Calculated properties

* AlP in F-43m, Frank partial of interstitial type, Burgers vector 1/3⟨111⟩, line along ⟨110⟩, fault plane (111), lowest core structure found, dipole array with cores 19 Å apart: dielectric-dependent r2SCAN hybrid on r2SCAN geometries (remark: the same calculation in HSE06 missed its lab check) highest filled level above the bulk valence band (over both cores, with a bulk gap of 2.58 eV) 1.21 eV, lowest empty level above the bulk valence band (over both cores, with a bulk gap of 2.58 eV) 2.06 eV
* aluminium nitride (AlN) in P63mc, (0001) Shockley partial with b = 1/3⟨1-100⟩ and 90° character, slip vector 1/3⟨1-100⟩, slip plane (0001), line sense along ⟨11-20⟩, minimum-energy core found, arrayed dipoles with a core-to-core spacing of 14 Å: DFT-r2SCAN (remark: the same calculation in HSE06 missed its lab check) highest filled level above the bulk valence band (over both cores, with a bulk gap of 4.91 eV) 1.32 eV, lowest empty level above the bulk valence band (over both cores, with a bulk gap of 4.91 eV) 2.45 eV